crystal, functional, remark, result
TiN(001) on top of B-ended MgB₂(0001), r2SCAN+rVV10, this method failed its lab check, work of separation W_sep 2.69 J/m2; adhesion energy Wad (capped at twice the metal's surface energy) 2.69 J/m2; contact angle θ 59 °
"AgAlTe₂(110)/CuInTe₂(110), coincidence cell 3", HSE06 hybrid DFT, this method missed its lab check, hole barrier from the film into the substrate -0.47 eV; electron barrier from the substrate into the film 0.65 eV